{"compound": "Al5N3As2", "space_group": "C2", "method": "DFT (r2SCAN)", "ΔH_f [eV atom⁻¹]": -0.9}